Computed values

Crystal	Space group	Method	Result
D019 Ni3Sn	-	DFT-r2SCAN	density 9.77 g/cm³; energy above competing phases 8 meV/atom; cohesive energy 4.43 eV/atom; states at Fermi level 0.51 per eV per atom
CaFe2O4-type BaDy2O4	-	DFT-r2SCAN	density 8.03 g/cm³; energy above competing phases -26 meV/atom
ZnSn2O3	Imm2	r2SCAN+rVV10	density 5.68 g/cm³; energy above competing phases 136 meV/atom; cohesive energy 4.26 eV/atom
Nb4MoSiP2	I4/mcm, #140	DFT-r2SCAN	density 7.66 g/cm³; energy above competing phases 64 meV/atom; cohesive energy 6.12 eV/atom; states at Fermi level 0.43 per eV per atom
AsP	R3m, #160	r2SCAN+rVV10	density 3.24 g/cm³; energy above competing phases 100 meV/atom; cohesive energy 3.20 eV/atom
Mg2Rh2B (magnesium rhodium boride)	Immm, #71	DFT-r2SCAN	density 6.17 g/cm³; cohesive energy 4.68 eV/atom; states at Fermi level 0.21 per eV per atom
Pb2I3Cl	Pmn21, #31	rev-vdW-DF2	density 6.41 g/cm³; energy above competing phases 31 meV/atom
W3O6(BO3)2	P-3, #147	DFT-r2SCAN	density 5.87 g/cm³; energy above competing phases 75 meV/atom; cohesive energy 6.45 eV/atom
MoB2S4	P-6m2, #187	r2SCAN+rVV10	density 3.73 g/cm³; energy above competing phases 23 meV/atom; cohesive energy 5.10 eV/atom
KMgPO4	P63, #173	DFT-PBEsol	density 2.52 g/cm³
FeCoPd2	P4/mmm	DFT-r2SCAN	density 10.13 g/cm³; energy above competing phases 121 meV/atom; cohesive energy 4.41 eV/atom; states at Fermi level 0.72 per eV per atom
Hg2GaTe3Br	P21, #4	r2SCAN+rVV10	density 6.68 g/cm³; cohesive energy 2.27 eV/atom
NaPbLaSn(P2S6)2	P1, #1	SCAN	density 3.58 g/cm³
Sr3SnTe4 (strontium tin telluride)	R-3m, #166	r2SCAN+rVV10	density 5.15 g/cm³; energy above competing phases 32 meV/atom; cohesive energy 3.98 eV/atom
CrB4O6N	F-43m	r2SCAN+U	density 3.61 g/cm³; energy above competing phases 20 meV/atom
Na7BiMg2HgTeO12	C2	DFT-r2SCAN	density 5.39 g/cm³; energy above competing phases 24 meV/atom; cohesive energy 3.82 eV/atom
WOsAl	I4mm	DFT-r2SCAN	density 15.40 g/cm³; cohesive energy 6.81 eV/atom; states at Fermi level 0.434 per eV per atom
CaFeSbO5	C2/c	r2SCAN+U	density 4.73 g/cm³; energy above competing phases 42 meV/atom
AlVO4	C2221	r2SCAN+U	density 1.94 g/cm³; energy above competing phases 40 meV/atom
Co2Pt6BeSi3	F-43m	DFT-r2SCAN	density 13.45 g/cm³; energy above competing phases 65 meV/atom; cohesive energy 5.70 eV/atom; states at Fermi level 0.28 per eV per atom
Cu3AgP8 (copper silver phosphide)	P21, #4	DFT-r2SCAN	density 4.53 g/cm³; energy above competing phases 18 meV/atom; cohesive energy 3.61 eV/atom
Hg2Re3O12 (mercury rhenium oxide)	P-3, #147	DFT-r2SCAN	density 5.00 g/cm³; cohesive energy 4.82 eV/atom
Mg2PdAg	Fm-3m	DFT-r2SCAN	density 6.50 g/cm³; energy above competing phases 7 meV/atom; cohesive energy 3.06 eV/atom; states at Fermi level 0.32 per eV per atom
HfSn3O8 (hafnium tin oxide)	Cmmm, #65	DFT-r2SCAN	density 7.50 g/cm³; energy above competing phases 27 meV/atom; cohesive energy 5.56 eV/atom